compound; symmetry; case; method; remark; result
C2/c SrGa4O7 (100) on top of P4_2/mnm TiO2 (100); -; -; r2SCAN+rVV10; -; "work of interfacial separation 1.39 J/m^2; minimum atom–atom distance between film and substrate 1.87 Å; interface dipole potential 0.729 eV"
Zr10Ga3Sb3; No. 189; (10-12) facet; r²SCAN; -; work function φ 3.9 eV
Fm-3m NaF (100) on top of Pnnm OsAs2 (101); -; -; r2SCAN+rVV10; -; "work of interfacial separation 0.410 J/m^2; minimum atom–atom distance between film and substrate 2.37 Å; interface dipole potential -1.87 eV"
P6_3/mmc Ti2AlC (0001) on top of P-62m CaAgP (10-10); -; -; r2SCAN+rVV10; this method failed a lab check: work of separation; work of interfacial separation 3.32 J/m^2
F-43m YPtSb (110) deposited on R-3m NaYS2 (10-14); -; -; r2SCAN+rVV10 with HSE06 band edges; -; "valence band offset ΔE_v (positive if lower in the substrate) 2.75 eV; conduction band offset ΔE_c (positive if lower in the substrate) 0.210 eV"
pyrochlore La2Hf2O7; Fd-3m; -; r²SCAN; -; mean atomic volume 14 Å^3/atom
Fm-3m ScS(100) on Pmmn CrSBr(001); -; -; r2SCAN+rVV10 with HSE06 band edges; this method failed a lab check: a barrier's change between two metals on one substrate; "electron injection barrier 0.277 eV; hole injection barrier 1.46 eV"
Pnma SnS (100) on top of P3_221 SiO2 (10-10); -; -; r2SCAN+rVV10; -; "work of interfacial separation 0.761 J/m^2; minimum atom–atom distance between film and substrate 1.99 Å; interface dipole potential -1.34 eV"
P6_3/m Si3N4 (10-10) deposited on P4_2/mnm GeO2 (100), fit 2; -; -; r2SCAN+rVV10 with HSE06 band edges; -; "valence band offset ΔE_v (positive if lower in the substrate) 3.28 eV; conduction band offset ΔE_c (positive if lower in the substrate) 5.32 eV"
ZrSe3/BiITe heterobilayer; -; -; r2SCAN+rVV10 with HSE06 band edges; -; conduction band offset ΔE_c (positive if lower in the bottom layer) 0.0563 eV
La0.5Bi0.5Ga0.5Y0.5O3/PbZrO3 interface, strained to PbHfO3 (001); -; -; a dielectric-dependent hybrid+SOC; this method failed a lab check: barrier for electrons; conduction band offset ΔE_c (positive if lower in the first layer) 0.0531 eV
P4/mmm TiAl (110)/P-62m SrAs (10-10) stack; -; -; r2SCAN+rVV10 with HSE06 band edges; this method failed a lab check: a barrier's change between two metals on one substrate; "electron injection barrier -0.0576 eV; hole injection barrier 0.629 eV"
P-4m2 InGaSb2 (112) [zincblende (110)] on top of P6_3/mmc Sc2O2S (0001); -; -; r2SCAN+rVV10; -; "work of interfacial separation 0.257 J/m^2; minimum atom–atom distance between film and substrate 2.41 Å; interface dipole potential 0.135 eV"
WS2/PtSeTe heterobilayer; -; -; r2SCAN+rVV10; -; "interlayer binding energy 15.8 meV Å⁻²; interlayer spacing 3.66 Å; interface dipole energy 0.0797 eV"
P-3m1 TiTe2 (0001) on top of P3_121 Te (10-10); -; -; r2SCAN+rVV10; this method failed a lab check: work of separation; work of interfacial separation 0.255 J/m^2
ZrNi2Al5; I4/mmm; -; r²SCAN; -; compression modulus 131 GPa